First-principles data

According to rev-vdW-DF2, Bi2Ga2S3Te3 (space group R3m) has a ΔE<sub>f</sub> of -0.30 eV per atom.